Relaxed structures from a DFT study of CO adsorbed on AlN(10-10), with one OH on each top Al and one H on each top N

They can include metastable forms and reference structures, such as a clean host or a free molecule. Learned potentials proposed many of the starting structures, and made any amorphous part.

A slab (Al48CH24N48O13), relaxed in r2SCAN+rVV10 with the first 66 atoms held:
134
Lattice="10.556 0 0 -4.6852 8.7729 0 0 0 30" pbc="T T F"
H 3.759 1.331 5
H 6.495 2.793 5.001
H -1.322 4.256 5
H 1.415 5.717 5.001
H 4.154 7.18 5
H -3.665 8.642 5.001
O 1.744 0.235 5.521
O 4.482 1.697 5.521
O 7.219 3.159 5.521
O -0.599 4.622 5.521
O 2.139 6.083 5.521
O 4.877 7.546 5.521
H 8.129 1.276 6.295
H 0.311 2.738 6.295
H 3.049 4.2 6.295
H 5.787 5.662 6.295
H -2.032 7.125 6.295
H 0.706 8.587 6.295
Al 1.382 0.71 7.15
N 8.305 0.917 7.241
Al 4.12 2.172 7.15
N 0.487 2.38 7.241
Al 6.857 3.634 7.15
N 3.225 3.842 7.241
Al -0.961 5.096 7.15
N 5.963 5.304 7.241
Al 1.777 6.558 7.15
N -1.856 6.766 7.241
Al 4.515 8.021 7.15
N 0.882 8.228 7.241
Al 6.636 0.75 8.088
N 3.014 0.944 8.072
Al -1.182 2.212 8.088
N 5.751 2.406 8.072
Al 1.556 3.675 8.088
N 8.489 3.868 8.072
Al 4.293 5.137 8.088
N 0.671 5.33 8.072
Al -3.525 6.599 8.088
N 3.409 6.792 8.072
Al -0.787 8.061 8.088
N -4.409 8.254 8.072
N 6.924 0.212 9.869
Al 2.738 1.462 9.861
N -0.894 1.675 9.868
Al 5.475 2.924 9.861
N 1.844 3.137 9.868
Al -2.343 4.386 9.861
N 4.582 4.599 9.869
Al 0.395 5.848 9.861
N -3.237 6.061 9.869
Al 3.133 7.31 9.861
N -0.499 7.523 9.869
Al -4.685 8.772 9.861
Al 5.278 0.001 10.768
N 1.645 0.212 10.762
Al 8.015 1.463 10.768
N 4.383 1.675 10.762
Al 0.197 2.925 10.768
N 7.121 3.137 10.762
Al 2.935 4.387 10.768
N -0.697 4.599 10.762
Al 5.673 5.849 10.768
N 2.041 6.061 10.762
Al -2.145 7.311 10.768
N 4.778 7.523 10.762
Al 1.368 0.732 12.552
N 8.292 0.944 12.557
Al 4.105 2.194 12.552
N 0.474 2.405 12.557
Al 6.843 3.656 12.552
N 3.212 3.868 12.558
Al -0.974 5.118 12.551
N 5.95 5.33 12.558
Al 1.764 6.58 12.552
N -1.868 6.792 12.557
Al 4.501 8.042 12.552
N 0.87 8.255 12.558
Al 6.647 0.732 13.459
N 3.014 0.944 13.453
Al -1.171 2.193 13.457
N 5.752 2.405 13.451
Al 1.566 3.655 13.458
N -2.066 3.868 13.45
Al 4.304 5.117 13.46
N 0.671 5.329 13.45
Al -3.514 6.58 13.457
N 3.41 6.792 13.452
Al -0.777 8.042 13.458
N -4.409 8.254 13.452
Al -0.011 0.02 15.231
N 6.925 0.214 15.248
Al 2.727 1.482 15.234
N -0.895 1.675 15.245
Al 5.464 2.942 15.232
N 1.842 3.137 15.246
Al -2.353 4.408 15.229
Al 0.384 5.869 15.229
N -3.238 6.062 15.245
Al 3.122 7.332 15.231
N -0.501 7.524 15.245
N 4.581 4.598 15.25
N 1.659 0.187 16.079
N 4.397 1.647 16.078
N 7.137 3.113 16.071
N -0.683 4.574 16.077
N 2.054 6.037 16.073
N 4.792 7.498 16.079
Al 8.026 1.442 16.168
Al 0.206 2.902 16.166
Al 2.941 4.365 16.167
Al 5.684 5.826 16.169
Al -2.136 7.288 16.166
Al 0.602 8.749 16.167
H 1.46 0.532 17.026
H 4.228 1.986 17.032
H 6.93 3.453 17.017
H -0.883 4.92 17.023
H 1.852 6.381 17.02
H 4.595 7.842 17.026
O 8.235 0.894 17.803
O 0.392 2.335 17.797
O 3.109 3.819 17.805
O 5.893 5.279 17.804
O -1.948 6.722 17.796
O 0.795 8.164 17.791
H 8.971 1.281 18.294
H 1.096 2.736 18.319
H 3.816 4.214 18.326
H 6.612 5.686 18.301
H -1.238 7.116 18.316
H 1.494 8.567 18.317
C 5.847 2.463 19.19
O 6.217 2.683 20.231

A slab (Al48CH24N48O13), relaxed in r2SCAN+rVV10 with the first 66 atoms held:
134
Lattice="10.556 0 0 -4.6852 8.7729 0 0 0 30" pbc="T T F"
H 3.759 1.331 5
H 6.495 2.793 5.001
H -1.322 4.256 5
H 1.415 5.717 5.001
H 4.154 7.18 5
H -3.665 8.642 5.001
O 1.744 0.235 5.521
O 4.482 1.697 5.521
O 7.219 3.159 5.521
O -0.599 4.622 5.521
O 2.139 6.083 5.521
O 4.877 7.546 5.521
H 8.129 1.276 6.295
H 0.311 2.738 6.295
H 3.049 4.2 6.295
H 5.787 5.662 6.295
H -2.032 7.125 6.295
H 0.706 8.587 6.295
Al 1.382 0.71 7.15
N 8.305 0.917 7.241
Al 4.12 2.172 7.15
N 0.487 2.38 7.241
Al 6.857 3.634 7.15
N 3.225 3.842 7.241
Al -0.961 5.096 7.15
N 5.963 5.304 7.241
Al 1.777 6.558 7.15
N -1.856 6.766 7.241
Al 4.515 8.021 7.15
N 0.882 8.228 7.241
Al 6.636 0.75 8.088
N 3.014 0.944 8.072
Al -1.182 2.212 8.088
N 5.751 2.406 8.072
Al 1.556 3.675 8.088
N 8.489 3.868 8.072
Al 4.293 5.137 8.088
N 0.671 5.33 8.072
Al -3.525 6.599 8.088
N 3.409 6.792 8.072
Al -0.787 8.061 8.088
N -4.409 8.254 8.072
N 6.924 0.212 9.869
Al 2.738 1.462 9.861
N -0.894 1.675 9.868
Al 5.475 2.924 9.861
N 1.844 3.137 9.868
Al -2.343 4.386 9.861
N 4.582 4.599 9.869
Al 0.395 5.848 9.861
N -3.237 6.061 9.869
Al 3.133 7.31 9.861
N -0.499 7.523 9.869
Al -4.685 8.772 9.861
Al 5.278 0.001 10.768
N 1.645 0.212 10.762
Al 8.015 1.463 10.768
N 4.383 1.675 10.762
Al 0.197 2.925 10.768
N 7.121 3.137 10.762
Al 2.935 4.387 10.768
N -0.697 4.599 10.762
Al 5.673 5.849 10.768
N 2.041 6.061 10.762
Al -2.145 7.311 10.768
N 4.778 7.523 10.762
Al 1.368 0.731 12.552
N 8.293 0.944 12.557
Al 4.106 2.194 12.552
N 0.475 2.406 12.557
Al 6.844 3.656 12.551
N 3.212 3.868 12.557
Al -0.974 5.118 12.552
N 5.95 5.33 12.557
Al 1.763 6.58 12.552
N -1.868 6.792 12.558
Al 4.501 8.042 12.552
N 0.869 8.254 12.557
N 5.753 2.405 13.45
Al 6.647 0.731 13.457
N 3.014 0.943 13.453
Al -1.171 2.193 13.458
Al 1.567 3.655 13.459
N -2.066 3.867 13.451
Al 4.304 5.118 13.457
N 0.672 5.33 13.452
Al -3.514 6.58 13.458
N 3.409 6.792 13.452
Al -0.776 8.042 13.459
N -4.409 8.254 13.453
Al -0.01 0.02 15.233
N 6.924 0.213 15.244
Al 2.726 1.482 15.233
N -0.894 1.675 15.245
Al 5.466 2.945 15.228
N 1.843 3.137 15.248
Al -2.354 4.406 15.231
N 4.581 4.599 15.244
Al 0.384 5.869 15.232
N -3.238 6.061 15.245
Al 3.123 7.331 15.231
N -0.5 7.525 15.247
N 1.661 0.187 16.082
N 4.399 1.651 16.074
N 7.136 3.111 16.078
N -0.683 4.575 16.076
N 2.055 6.037 16.079
N 4.793 7.498 16.078
Al 8.025 1.439 16.167
Al 0.205 2.903 16.167
Al 2.946 4.365 16.167
Al 5.682 5.826 16.167
Al -2.136 7.287 16.168
Al 0.604 8.751 16.166
H 1.462 0.529 17.03
H 4.209 2.006 17.018
H 6.934 3.455 17.024
H -0.885 4.92 17.022
H 1.857 6.381 17.026
H 4.592 7.843 17.024
O 8.214 0.868 17.794
O 0.384 2.338 17.797
O 3.147 3.806 17.799
O 5.867 5.257 17.795
O -1.948 6.705 17.792
O 0.799 8.195 17.799
H 8.916 1.268 18.32
H 1.081 2.731 18.332
H 3.871 4.195 18.304
H 6.572 5.652 18.32
H -1.26 7.108 18.331
H 1.51 8.601 18.309
O 2.847 0.846 19.46
C 3.837 1.371 19.583

A slab (Al48CH24N48O13), relaxed in r2SCAN+rVV10 with the first 66 atoms held:
134
Lattice="10.556 0 0 -4.6852 8.7729 0 0 0 30" pbc="T T F"
H 3.759 1.331 5
H 6.495 2.793 5.001
H -1.322 4.256 5
H 1.415 5.717 5.001
H 4.154 7.18 5
H -3.665 8.642 5.001
O 1.744 0.235 5.521
O 4.482 1.697 5.521
O 7.219 3.159 5.521
O -0.599 4.622 5.521
O 2.139 6.083 5.521
O 4.877 7.546 5.521
H 8.129 1.276 6.295
H 0.311 2.738 6.295
H 3.049 4.2 6.295
H 5.787 5.662 6.295
H -2.032 7.125 6.295
H 0.706 8.587 6.295
Al 1.382 0.71 7.15
N 8.305 0.917 7.241
Al 4.12 2.172 7.15
N 0.487 2.38 7.241
Al 6.857 3.634 7.15
N 3.225 3.842 7.241
Al -0.961 5.096 7.15
N 5.963 5.304 7.241
Al 1.777 6.558 7.15
N -1.856 6.766 7.241
Al 4.515 8.021 7.15
N 0.882 8.228 7.241
Al 6.636 0.75 8.088
N 3.014 0.944 8.072
Al -1.182 2.212 8.088
N 5.751 2.406 8.072
Al 1.556 3.675 8.088
N 8.489 3.868 8.072
Al 4.293 5.137 8.088
N 0.671 5.33 8.072
Al -3.525 6.599 8.088
N 3.409 6.792 8.072
Al -0.787 8.061 8.088
N -4.409 8.254 8.072
N 6.924 0.212 9.869
Al 2.738 1.462 9.861
N -0.894 1.675 9.868
Al 5.475 2.924 9.861
N 1.844 3.137 9.868
Al -2.343 4.386 9.861
N 4.582 4.599 9.869
Al 0.395 5.848 9.861
N -3.237 6.061 9.869
Al 3.133 7.31 9.861
N -0.499 7.523 9.869
Al -4.685 8.772 9.861
Al 5.278 0.001 10.768
N 1.645 0.212 10.762
Al 8.015 1.463 10.768
N 4.383 1.675 10.762
Al 0.197 2.925 10.768
N 7.121 3.137 10.762
Al 2.935 4.387 10.768
N -0.697 4.599 10.762
Al 5.673 5.849 10.768
N 2.041 6.061 10.762
Al -2.145 7.311 10.768
N 4.778 7.523 10.762
Al 1.368 0.731 12.552
N 8.293 0.944 12.557
Al 4.106 2.194 12.552
N 0.475 2.406 12.557
Al 6.844 3.656 12.552
N 3.212 3.868 12.557
Al -0.975 5.118 12.552
N 5.95 5.33 12.557
Al 1.763 6.58 12.552
N -1.868 6.792 12.558
Al 4.501 8.043 12.551
N 0.869 8.254 12.557
N 3.41 6.792 13.45
Al 6.647 0.731 13.457
N 3.015 0.943 13.452
Al -1.171 2.193 13.458
N 5.752 2.405 13.452
Al 1.566 3.656 13.459
N -2.066 3.868 13.453
Al 4.305 5.117 13.457
N 0.671 5.33 13.453
Al -3.514 6.579 13.458
Al -0.776 8.042 13.459
N -4.409 8.254 13.451
Al -0.011 0.02 15.231
N 6.924 0.213 15.244
Al 2.727 1.483 15.232
N -0.895 1.675 15.245
Al 5.465 2.945 15.231
N 1.843 3.138 15.247
Al -2.353 4.407 15.233
N 4.581 4.599 15.244
Al 0.384 5.869 15.233
N -3.237 6.062 15.245
Al 3.124 7.332 15.228
N -0.5 7.524 15.248
N 1.659 0.188 16.077
N 4.397 1.65 16.079
N 7.136 3.112 16.078
N -0.682 4.574 16.082
N 2.057 6.037 16.075
N 4.793 7.498 16.078
Al 8.025 1.44 16.167
Al 0.206 2.901 16.168
Al 2.946 4.365 16.166
Al 5.682 5.826 16.167
Al -2.138 7.289 16.168
Al 0.603 8.752 16.167
H 1.458 0.534 17.023
H 4.2 1.995 17.026
H 6.935 3.457 17.024
H -0.881 4.915 17.03
H 1.867 6.393 17.019
H 4.591 7.841 17.024
O 8.211 0.871 17.795
O 0.395 2.322 17.793
O 3.141 3.808 17.799
O 5.872 5.255 17.794
O -1.96 6.724 17.797
O 0.806 8.194 17.799
H 8.915 1.266 18.32
H 1.083 2.726 18.331
H 3.852 4.213 18.31
H 6.574 5.655 18.319
H -1.264 7.117 18.334
H 1.53 8.583 18.303
O 0.509 5.243 19.491
C 1.505 5.764 19.586
